1. orthorhombic FeNi5 [No. 65]: PBEsol near-Fermi-level density of states (DOS, window half-width ≈ 0.2 eV) 0.970 states/eV per atom, spin polarisation in the vicinity of the Fermi level -67.12 %, maximum local spin moment 2.766 Bohr magnetons
2. orthorhombic Y3Ni [No. 63]: N12 near-Fermi-level density of states (DOS, window half-width ≈ 0.2 eV) 1.585 states/eV per atom